r2SCAN, static, by perturbation theory gives tetragonal Na₄Sn₃S₈ in P-4 a static Kurtz–Perry coefficient dKP of 6.57 pm/V and a max. static d_eff (all polarizations parallel) of 8.98 pm/V.
r2SCAN, static, by perturbation theory predicts that tetragonal CaBiO₂I in I4mm has a static Kurtz–Perry coefficient dKP of 10.72 pm/V and a max. static d_eff (all polarizations parallel) of 12.71 pm/V.
r2SCAN, static, by perturbation theory predicts that monoclinic IrSCl₃ in Cm has a static Kurtz–Perry coefficient dKP of 9.85 pm/V and a max. static d_eff (all polarizations parallel) of 22.12 pm/V.
r2SCAN, static, by perturbation theory predicts that tetragonal Li₄AgI₅ in I-4 has a static Kurtz–Perry coefficient dKP of 0.83 pm/V and a max. static d_eff (all polarizations parallel) of 1.14 pm/V.
r2SCAN, static, by perturbation theory gives trigonal LiPbBO₃ in P3 a static Kurtz–Perry coefficient dKP of 5.92 pm/V and a max. static d_eff (all polarizations parallel) of 8.96 pm/V.
r2SCAN, static, by perturbation theory gives monoclinic cesium tetrathiotungstate in Pm a static Kurtz–Perry coefficient dKP of 3.76 pm/V and a max. static d_eff (all polarizations parallel) of 7.82 pm/V.
r2SCAN, static, by perturbation theory gives triclinic BaBeSn₂S₆ in P1 a static Kurtz–Perry coefficient dKP of 18.72 pm/V and a max. static d_eff (all polarizations parallel) of 32.21 pm/V.